With r2SCAN on HSE06 geometries, we obtain for a substitutional C impurity at the Si site complexed with a substitutional O impurity at the N site ($\mathrm{C_{Si}}$–$\mathrm{O_{N}}$) in β-Si$_{3}$N$_{4}$ (space group P6$_{3}$/m) (charge 0, spin 1/2, on the N site with 3 Si at a mean 1.73 Å, about Cs symmetry, nucleus: Si with 4 N at 1.72 to 1.76 Å, 2.72 Å from the atom with the most spin, mean of 2 alike) (remark: the isotropic part lacks core polarization) an isotropic ²⁹Si hyperfine coupling a of -34.9 MHz and an axial ²⁹Si hyperfine coupling b (A∥ = a + 2b) of -2.01 MHz. Calculations on Zr3Cu4Si6 (space group I4/mmm) (r2SCAN structure) with LAK + Boltzmann transport with a constant mean free path (remark: the same calculation in r2SCAN missed its lab check; so anisotropic that a polycrystal's value can lie far from the mean) yield an ordinary weak-field Hall coefficient at 295 K (negative if electron-like) (field along a) of 6.16 ×10⁻¹⁰ m³/C, an ordinary weak-field Hall coefficient at 295 K (negative if electron-like) (field along c) of 1.64 ×10⁻¹⁰ m³/C and an ordinary weak-field Hall coefficient at 295 K (negative if electron-like) (averaged over directions) of 4.65 ×10⁻¹⁰ m³/C. Calculations on a rutile TiO$_{2}$ supercell (8 formula units) containing 1 oxygen vacancy and 2 Al substituting for Ti (lowest arrangement found, (001) film at -1% biaxial strain, space group Cm, the ideal rutile cell's axes a ≤ b) with DFT-PBEsol (remark: not checked against measurements; undoped rutile TiO2 comes out much too soft; includes local shifts around the defects) yield a mean polar displacement of Ti along a of 0.038 Å, a mean polar displacement of Ti along b of 0.038 Å, a mean polar displacement of Ti along c of 0.047 Å and an ionic polarization from formal charges of 12.8 μC/cm². Calculations on gaseous HfI4 in the saturated vapor over solid HfI4 (chain structure, space group C2/c, 4 formula units per primitive cell) with rev-vdW-DF2 (remark: this method missed its lab check on differences between like compounds; melting and decomposition are ignored; the crystal's vibrations may need more k-points; this functional's sublimation energies depend on the pseudopotentials) yield a mole fraction (at the temperature where the vapor pressure is 1 Torr) of 1. With LAK, we obtain for KIn$_{4}$ (space group I4/mmm) (r2SCAN structure) a product ρλ of resistivity and mean free path (constant mean free path, along a) of 17.8 ×10⁻¹⁶ Ω m², a product ρλ of resistivity and mean free path (constant mean free path, along c) of 74.9 ×10⁻¹⁶ Ω m² and a product ρλ of resistivity and mean free path (constant mean free path, from the conductivity's mean over directions) of 23.8 ×10⁻¹⁶ Ω m². With HSE06 + Boltzmann transport with a constant relaxation time, we obtain for Pd$_{2}$Ga (space group Pnma) (r2SCAN structure, axes b < a < c) (remark: the same calculation in r2SCAN missed its lab check on Hall coefficients for a constant mean free path) an ordinary weak-field Hall coefficient at 295 K (negative if electron-like) (field along a) of 1.72 ×10⁻¹⁰ m³/C, an ordinary weak-field Hall coefficient at 295 K (negative if electron-like) (field along b) of 0.415 ×10⁻¹⁰ m³/C, an ordinary weak-field Hall coefficient at 295 K (negative if electron-like) (field along c) of 2.29 ×10⁻¹⁰ m³/C and an ordinary weak-field Hall coefficient at 295 K (negative if electron-like) (averaged over directions) of 1.47 ×10⁻¹⁰ m³/C. Calculations on an In atom (with a share of the trapped electrons; neighbours O at 2.15, 2.17, 2.17, 2.21 and 2.38 Å; nearest metal Ga at 2.53 Å; 4.04 Å from the defect) at interstitial H (charge -1; as a hydroxyl; nearest metals Ga at 2.4 Å, Ga at 2.4 Å, Zn at 2.5 Å, In at 3.1 Å and In at 3.2 Å) in amorphous InGaZnO$_{4}$ quenched at 3 K/ps with DFT-r2SCAN (remark: such values missed their lab check, which had only other elements; a learned potential made the glass; metals trap two of the electrons, and in HSE06 such forms are almost never as stable as charge +1; includes a lasting rearrangement of the glass; the sign means little, as η is near 1) yield a quadrupole coupling C_Q of ¹¹⁵In of 285 MHz and a field-gradient asymmetry η of 0.99. With r2SCAN+rVV10, we obtain for a surface Ti atom (bonded to 6 N; 2.3 Å below the surface's top heavy atom; one of 12 alike) of bare TiN(111), ending in Ti a shortest bond length Ti-N of 2.11 Å and a longest bond length Ti-N of 2.12 Å. Calculations on the band of the Si-H stretch of SiH bonded to three Si (3 modes per cell) at the reacting site after the step PH3(g) → PH2* + H* (at two bonded surface atoms (bare Si and bare Si)) on Si(110) covered with hydrogen except at the reacting site (1.3 nm² cell) with r2SCAN+rVV10 (remark: the product may have lower forms) yield a mean length of the stretching bonds of 1.493 Å and a Cartesian force constant between the bond's two atoms (along the bond) of 15.9 eV/Å². Calculations on the open step along [11-2] on the (111) surface of Cu (space group Fm-3m) (unreconstructed, one layer high, from the vicinal (465) surface with terraces 12.6 Å wide, mean over the Cu atoms with 9 neighbours within 3.03 Å) with DFT-PBEsol yield an outward displacement from the bulk site (normal to the vicinal surface) of -0.03 Å, a mean change in its bond lengths from the bulk of -0.5 % and a centre of its occupied d states (relative to the Fermi level) of -2.59 eV. With HSE06 on r2SCAN geometries, we obtain for an O atom (bonded to 3 In and 1 Ga; 3.33 Å from the defect) at interstitial H (charge +1; as a hydroxyl; nearest metals Ga at 2.5 Å, In at 2.6 Å, In at 2.6 Å, Zn at 2.8 Å and In at 2.9 Å) in a-In–Ga–Zn–O with cation ratio In:Ga:Zn = 2:1:1 (remark: such values missed their lab check; a learned potential made the glass; the sign means little, as η is near 1) a quadrupole coupling C_Q of ¹⁷O of 2.23 MHz. With rev-vdW-DF2, we obtain for solid Ga(C3H9OP)Cl3 (C3H9OP has SMILES CP(C)(C)=O) (molecular crystal, space group Cc, 2 formula units per primitive cell) a density of 1.807 g/cm³, a lattice constant along the unique axis of 10.175 Å and a lowest optical phonon wavenumber at Γ of 23 cm-1. With HSE06 on r2SCAN geometries, we obtain for a Zn atom (neighbours O at 1.86 and 1.89 Å; nearest metal In at 3.01 Å; 1.89 Å from the defect) at an O vacancy (charge +1; the missing O was bonded to 1 In and 3 Zn; nearest metals Zn at 1.9 Å, Zn at 2.5 Å, In at 2.5 Å, Zn at 2.7 Å and Zn at 3.0 Å) in amorphous In-Zn oxide (In:Zn = 1:2) (remark: not checked against measurements; a learned potential made the glass; the isotropic part lacks core polarization; this form is never the stable one in HSE06) an isotropic ⁶⁷Zn hyperfine coupling of 260 MHz, a principal ⁶⁷Zn hyperfine value (smallest in size) of 250 MHz, a principal ⁶⁷Zn hyperfine value (middle in size) of 254 MHz and a principal ⁶⁷Zn hyperfine value (largest in size) of 275 MHz. Calculations on the reaction Ti(CH3C(CH2)CH3)I3* → TiI3* + CH3C(CH2)CH3* on Al-terminated γ-TiAl(110) with rev-vdW-DF2 (remark: this method puts whole depositions too far uphill) yield a reaction energy (each species adsorbed separately) of -0.28 eV. With r2SCAN+rVV10//rev-vdW-DF2, we obtain for the reaction cyclo[C(C(C)(CH3))CHCHC(CH2)CHCH]* → cyclo[C(C(C)(CH2))CHCHC(CH2)CHCH]* + H* on Ru(0001) (remark: not checked against measurements) a reaction energy (each species adsorbed separately) of 0.02 eV. With DFT-PBEsol, we obtain for the Σ5 (210)[001] symmetric tilt grain boundary in rutile TiO2 (remark: from thin grains and few k-points, so it can be tenths of an eV off; may depend on the cell's size; a lower structure may exist) a highest occupied level relative to the bulk valence band maximum of -0.10 eV and a lowest empty level relative to the bulk conduction band minimum of 0.02 eV. Calculations on the gas-phase dissociative electron attachment e⁻ + MoCp(OMe)2 → Mo(OMe)2 + Cp⁻ with PBE0-D3(BJ)//ωB97X-D3(BJ) (remark: not checked against measurements; a ground state's spin is unsure) yield a thermochemical threshold energy at 0 K of 2.06 eV. With HSE06 on r2SCAN geometries, we obtain for an O atom (bonded to 1 In and 2 Ga at 1.89 to 2.13 Å) in amorphous In-Ga-Zn oxide (In:Ga:Zn = 3:1:2) (defect-free, quenched sample 2) (remark: such values missed their lab check; a learned potential made the glass) a quadrupole coupling C_Q of ¹⁷O of 4.41 MHz. With DFT (LDA), we obtain for a Ga$_{2}$Se$_{3}$ monolayer (α-In$_{2}$Se$_{3}$ prototype) (in a form that is polar, but stacked as AbBaC, on the polar form's lattice) (remark: not checked against measurements; the gap closes away from the polar form, so it's sensitive to the k-mesh) an energy relative to the polar form of 13.03 meV per 5-atom cell. Calculations on the gas-phase dissociation CH2=CHCN → C2H3 + CN (parent molecule: acrylonitrile) with PBE0-D3(BJ)//ωB97X-D3(BJ) (remark: not checked against measurements) yield a bond dissociation energy at 0 K of 5.80 eV. Calculations on substitutional Rh ($\mathrm{Rh_{Mo}}$) in body-centered cubic Mo with DFT-PBEsol (remark: this method missed its lab check) yield a change in formation energy at a hydrostatic volume change of -1.5% of -44 meV, a change in formation energy at a hydrostatic volume change of +1.5% of 41 meV, a change in formation energy at -2% biaxial strain in the (110) plane of -69 meV, a change in formation energy at +2% biaxial strain in the (110) plane of 50 meV, a change in formation energy at -1% strain under uniaxial stress along [100] of -19 meV and a change in formation energy at +1% strain under uniaxial stress along [100] of 9 meV. Calculations on a van der Waals heterostructure of monolayer ZrS$_{2}$ on polar monolayer Ga$_{2}$Se$_{3}$ (α-In$_{2}$Se$_{3}$ structure) (1×1 on 1×1 cells, the polar layer strained to fit, the polar layer's dipole towards ZrS2, which lies on its fourfold side) with r2SCAN+rVV10 (remark: not checked against measurements; rough, as the gap is nearly or fully closed) yield a valence band offset (ZrS2's edge minus the polar layer's) of -1.518 eV, a valence band edge of ZrS2 relative to the vacuum below the polar layer of -7.653 eV, a conduction band offset (ZrS2's edge minus the polar layer's) of -1.378 eV and a conduction band edge of ZrS2 relative to the vacuum below the polar layer of -6.145 eV. Calculations on a substitutional Ga impurity at the Si site ($\mathrm{Ga_{Si}}$) in fluorite-type CoSi$_{2}$ (space group Fm-3m) with RPBE (remark: not checked against measurements) yield an isotropic principal value of the elastic dipole (positive if it expands the crystal) of 4.2 eV. Calculations on CCHCHCHC(C)O adsorbed on the Ir (211) facet with optB88-vdW//rev-vdW-DF2 (remark: the same calculation in rev-vdW-DF2 missed its lab check) yield a formation energy (against CH4(g), H2O(g) and H2(g)) of 6.10 eV. Calculations on Si–O bond cleavage by H2O in the aluminum silicate cluster Si(OH)$_{3}$-OAl(OH)$_{2}$(H$_{2}$O) in aqueous solution (3 further explicit waters, in pure water, associative path) with ωB97M-V/SMD//B3LYP-D4 (remark: this method missed its lab check; the metal has fewer neighbors than in many solids, so may react far more easily than its film; the metal may hold too few waters; forms with a further bridge, which can be much lower, were left out) yield a gas-phase electronic part of the Gibbs energy barrier at 25 °C of 62.2 kJ/mol, a continuum solvation part of the Gibbs energy barrier at 25 °C of 23.2 kJ/mol, a zero-point part of the Gibbs energy barrier at 25 °C of -6.4 kJ/mol, a thermal enthalpy part of the Gibbs energy barrier at 25 °C of -3.9 kJ/mol and an entropic (-TΔS) part of the Gibbs energy barrier at 25 °C of 8.2 kJ/mol. With DD-r2SCAN, we obtain for an interstitial F atom ($\mathrm{F_{i}}$) in monoclinic HfO$_{2}$ (net spin 1 μB at charge 0 and 0 μB at charge -1, in a metastable form at charge -1) (remark: such barriers missed their lab check, and real ones can be far lower) a classical capture barrier from the configuration-coordinate curves (electron capture at charge 0) of 0.72 eV and a Marcus capture barrier (electron capture at charge 0) of 0.97 eV. With transition-state theory on optB88-vdW//r2SCAN+rVV10, we obtain for the reaction O-H* + BuCHCH2 → O-(BuCHCH2·H)* (BuCHCH2 = 1-hexene) on amorphous Al$_{2}$O$_{3}$ surface with an OH density of 7.2 nm⁻² (1.11 nm² cell, gas at 10 Pa) (remark: r2SCAN+rVV10 missed its lab check on sticking probabilities; one patch of a glass that a learned potential made; the slab has a lower form) a Arrhenius activation energy of the reaction from the adsorbed state (250 °C) of 1.37 eV, a log10 of the rate constant of the reaction from the adsorbed state in s⁻¹ (250 °C) of -2.8, a log10 of the reverse rate constant in s⁻¹ (250 °C) of -1.2 and a log10 of the forward rate per site in s⁻¹, ignoring the reverse reaction (250 °C) of -7.5. Calculations on In-site Y at the (111) ISF in InP (space group F-43m) (charge 0) with r2SCAN (VASP) yield a relaxation volume (far from the fault) of 10.0 Å³. With r2SCAN+rVV10, we obtain for the etch step (*O)2SiF2 + HF(g) + H2O(g) → (*O)SiF3 + *OH + H2O(g) (HF breaking the Si-O back bond, with H2O as the proton's relay) on amorphous SiO2 with 4.1 F per nm² (at the Si that starts bonded to F at 1.56, F at 1.58, O at 1.60 and O at 1.61 Å, whose 1.61 Å bond breaks, 1.45 nm² cell) (remark: one patch of a glass that a learned potential made; one site of one small amorphous model; the surface is metastable, as it has a lower form) a length of the new Si-F bond in the product of 1.57 Å and a length of the new O-H bond in the product of 0.96 Å. Calculations on charge-compensated La/Gd co-doped polar orthorhombic Hf$_{0.5}$Zr$_{0.5}$O$_{2}$ (Pca2_1) with La on 3.12% and Gd on 3.12% of cation sites and vacancies on 1.56% of O sites (stress-free, one quasi-random Hf15Zr15LaGdO63 cell) with r2SCAN+rVV10 yield a volume per cation site of 33.98 Å³ and a mean polar displacement of the anions from their fluorite sites of 0.280 Å. With r2SCAN+rVV10, we obtain for the etch step *Ga + *OH + HBr(g) → *Ga-Br + H2O(g) (HBr turning OH into H2O) on GaN(10-10) with all top-layer Ga and N atoms singly terminated by OH and H, respectively (0.99 nm² cell) a highest occupied level of the slab (before the step, relative to vacuum) of -6.52 eV, a lowest unoccupied level of the slab (before the step, relative to vacuum) of -3.64 eV, a highest occupied level of the slab (after the step, with any gaseous product gone, relative to vacuum) of -6.79 eV and a lowest unoccupied level of the slab (after the step, with any gaseous product gone, relative to vacuum) of -3.90 eV. Calculations on the reaction Al(acac)(CH3)2* → Al(acac)(CH3)* + CH3* on Al/Sc-terminated Al3Sc(111) (acac: acetylacetonate) with rev-vdW-DF2 yield a Al-C distance in the transition state (breaking bond) of 2.94 Å, a magnitude of the transition state's imaginary frequency (rigid slab) of 56 cm-1, a net Bader charge on the adsorbate in the transition state of -2.47 e and a zero-point correction to the forward barrier of -0.02 eV.